Simulation summary

crystal & space group & system & functional & result \\
\hline
Be1 P2 Sn1 & I$\bar{4}$2d & - & DFT (r2SCAN) & NLO coefficient d$_{powder}$ 25.2 pm/V; largest nonlinear optical coefficient d with fundamental and second harmonic polarised in the same direction 34.4 pm/V; Miller's delta 0.037 pm/V \\
Nb3 O20 Ta1 V4 & Pm & valence-band holes & HSE06 with spin–orbit coupling & Seebeck coefficient at 600 K and a carrier concentration of 1e+18 cm⁻³ 746 μV/K; Seebeck coefficient at 600 K and a carrier concentration of 1e+19 cm⁻³ 548 μV/K; Seebeck coefficient at 600 K and a carrier concentration of 1e+20 cm⁻³ 350 μV/K; Seebeck coefficient at 600 K and a carrier concentration of 1e+21 cm⁻³ 156 μV/K \\